InGa3Te2Se2 (Cm), sheet, 2 layers; r²SCAN+D3(BJ); electron band mass: 0.16 m₀
Pb5 S3 Se1 Te1 (Imm2); DFT (r2SCAN) (remark: doubtful); electron band mass: 0.17 m₀
SnGeSi4 (I-4m2); optPBE-vdW; electron band mass: 0.29 m₀
Br6 In1 Sn1 Y1 (P312); DFT (PBEsol); electron band mass: 0.98 m₀
Mo1 S1 Se3 W1 (Pmc2₁); TASK; electron band mass: 0.71 m₀
Li2MgZrSe3S (Pm); hybrid DFT (HSE06); electron band mass: 0.39 m₀
Ca1 Pb2 S2 Sn1 Te2 (P2/m); hybrid DFT (HSE06) (remark: doubtful); electron band mass: 0.19 m₀
Ga1 In1 S2 Se1 (Cmc2₁); DFT (LDA); electron band mass: 0.16 m₀
As2 Sr3 (P3̄m1); DFT (PBEsol); electron band mass: 0.42 m₀
As1 Au1 Cs2 (Cmcm); DFT (PBEsol); electron band mass: 0.38 m₀
N2 S1 Se2 Y4 (C2/m); hybrid DFT (HSE06) (remark: doubtful); electron band mass: 0.83 m₀
Br6 Ge1 Pb2 (P3̄1m), ultrathin sheet, 1-layer slab; HSE03; electron band mass: 0.32 m₀
Hf2TiSnS8 (C2/m), sheet, 2 layers; HISS; electron band mass: 0.37 m₀
Mg2 Pb3 S4 Se1 (R3̄m); optPBE-vdW; electron band mass: 0.33 m₀
Fr3CsCuBr3 (Amm2); hybrid DFT (HSE06); electron band mass: 0.55 m₀
Fr2RbNbTe4 (I-42m); BEEF-vdW; electron band mass: 0.82 m₀
kermesite (Sb₂OS₂) (P1̄); rev-vdW-DF2; electron band mass: 0.37 m₀
Cs3KAu2P2 (Pm); DFT (r2SCAN); electron band mass: 0.43 m₀
PbAtI (Cm); rVV10; electron band mass: 0.24 m₀
Cu3 In1 Se4 Ti1 (P4̄3m); rMS-RPBEl; electron band mass: 1.09 m₀
At2 Cl2 Cs2 Pb1 (I4/mmm); DFT (PBEsol); electron band mass: 0.31 m₀
SrPb5Te6 (P-31m); mBJ; electron band mass: 0.21 m₀
H4 Ra4 S1 Te1 (Cmmm); DFT (PBEsol); electron band mass: 0.35 m₀
As1 Ga1 Ra1 (P3m1); HISS; electron band mass: 0.32 m₀
Al4 O10 Si1 Zr1 (Amm2); hybrid DFT (HSE06) (remark: doubtful); electron band mass: 2.11 m₀
In2 Lu1 N10 Sc4 Y3 (C2); DFT (PBEsol) (remark: doubtful); electron band mass: 0.32 m₀
Ca1 O4 Sr3 (Pm3̄m); DFT (r2SCAN); electron band mass: 0.53 m₀
In2 S1 Te1 (Pmn2₁); AM05 (remark: doubtful: the k-points may have missed a band edge, or a crossing of bands); electron band mass: 0.24 m₀
Rb3RhH6 (Fm-3m); DFT (r2SCAN); electron band mass: 0.55 m₀
Al3 Ga1 P2 Sb2 (Pm); DFT (r2SCAN); electron band mass: 0.18 m₀
Ge5 Se12 Sn1 (C2); DFT (PBEsol); electron band mass: 1.00 m₀
RbTlZn2Sb2 (P-3m1); DFT (r2SCAN); electron band mass: 0.25 m₀